Calculations on the point defect Y(Sb) in rhombohedral antimony telluride (sublattice concentration 1/14) with r2SCAN+rVV10 (remark: doubtful: it includes the strain energy of another functional's geometry) yield a substitution energy E_sub of -3.67 eV.
Calculations on Pt substituting for Ir (14-fold site) in Mg2Ir5ZnB2 (P4/mbm) (1 in 20) with GGA-PBEsol (remark: doubtful) yield a substitution energy E_sub of -0.53 eV.
With optB88-vdW, we obtain for As substituting for Se (site 5 of 6) in TaW3S2Se6 (Pm) (1 in 12) (remark: doubtful: it includes the strain energy of another functional's geometry) a substitution energy E_sub of 1.39 eV.
With MACE-MPA-0 (machine-learned potential), we obtain for the point defect Cl(S) (next to 4 Cd) in ordered Cd0.5Hg0.5S (P3m1, No. 156) (sublattice concentration 1/16) a substitution energy E_sub of -0.41 eV.
Calculations on the point defect Pb(In) (site 2 of 3) in InTe (indium monotelluride) (C2/m, No. 12) (sublattice concentration 1/18) with r2SCAN+D3(BJ) (remark: doubtful) yield a substitution energy E_sub of 0.93 eV.
Calculations on the point defect Mg(In) (site 2 of 2) in NaScIn2Cl6 (R3, No. 146) (sublattice concentration 1/8) with MACE-MPA-0 (machine-learned potential) yield a substitution energy E_sub of -1.13 eV.
With GGA-PBEsol, we obtain for the point defect Ge(Al) (site 2 of 2) in Zn3Al2Sn3N8 (P-4, No. 81) (sublattice concentration 1/4) a substitution energy E_sub of 2.39 eV.
With PET-OMat-S (machine-learned potential), we obtain for the point defect P(Te) (site 1 of 6) in TiMo3Se2Te6 (P3m1, No. 156) (sublattice concentration 1/18) (remark: doubtful: it includes the strain energy of another functional's geometry) a substitution energy E_sub of 0.44 eV.
Calculations on Cl substituting for Te (site 1 of 3) in Ag2SnTe3 (Fdd2) (1 in 12) with HSE06 (remark: doubtful: it includes the strain energy of another functional's geometry) yield a substitution energy E_sub of -0.02 eV.
Calculations on the point defect Pb(Ga) (next to 3 As and 1 P) in Ga2AlPAs2 (C2, No. 5) (sublattice concentration 1/12) with r²SCAN yield a substitution energy E_sub of 2.11 eV.
With HSE06, we obtain for Si substituting for Ga in Mg2PtGaO6 (R3) (1 in 4) a substitution energy E_sub of -3.73 eV.
With r²SCAN, we obtain for Sr substituting for Y in β-Y2Si2O7 (C2/m) (1 in 6) a substitution energy E_sub of 4.55 eV.
Calculations on Bi substituting for Zn in wurtzite ZnTe (P63mc) (1 in 18) with LDA yield a substitution energy E_sub of 2.60 eV.
Calculations on the point defect Al(Si) (site 1 of 2) in ordered Ge0.6Si0.4 (I-4m2, No. 119) (sublattice concentration 1/20) with HSE06 (remark: doubtful: it includes the strain energy of another functional's geometry) yield a substitution energy E_sub of 0.63 eV.
With r2SCAN+D3(BJ), we obtain for the point defect I(Se) (next to 1 In) in YInSe3 (R3m, No. 160) (sublattice concentration 1/21) a substitution energy E_sub of 0.33 eV.
With mBEEF, we obtain for the point defect Ca(Sc) in ordered Rb0.5K0.5ScS2 (P-6m2, No. 187) (sublattice concentration 1/8) (remark: doubtful: it includes the strain energy of another functional's geometry) a substitution energy E_sub of 2.21 eV.
With r²SCAN, we obtain for the point defect Ni(Zn) (site 1 of 4) in Ir2AgZn9 (P4/mmm, No. 123) (sublattice concentration 1/36) a substitution energy E_sub of -0.21 eV.
With LDA, we obtain for the point defect In(Mg) in Ca2MgZn4Ge3 (P-4m2, No. 115) (sublattice concentration 1/4) (remark: doubtful: it includes the strain energy of another functional's geometry) a substitution energy E_sub of 0.27 eV.
Calculations on the point defect Ga(Sb) in ZrPd2Sb (P63/mmc, No. 194) (sublattice concentration 1/8) with GGA-PBEsol yield a substitution energy E_sub of -0.31 eV.
Calculations on the point defect Zr(Ta) in TaNb2Mo3 (Cmm2, No. 35) (sublattice concentration 1/4) with PET-OMAD-S (machine-learned potential) yield a substitution energy E_sub of 0.57 eV.
With PBEsol+D3(BJ), we obtain for the point defect Ge(Sb) (site 3 of 3) in InAl5As3Sb3 (P3m1, No. 156) (sublattice concentration 1/9) (remark: doubtful) a substitution energy E_sub of 0.39 eV.
With r2SCAN+rVV10, we obtain for the point defect In(Sr) in tetragonal strontium hafnate (I4/mcm, No. 140) (sublattice concentration 1/8) a substitution energy E_sub of 5.69 eV.
With r2SCAN+rVV10, we obtain for Pd substituting for Ni (next to 8 Al, 4 Ir, 1 Ni and 1 Pt) in IrPtNi2Al4 (Cm) (1 in 8) a substitution energy E_sub of -0.37 eV.
Calculations on the point defect Cu(Ti) in TiS (titanium monosulfide) (P-6m2, No. 187) (sublattice concentration 1/18) with GGA-PBEsol yield a substitution energy E_sub of 3.69 eV.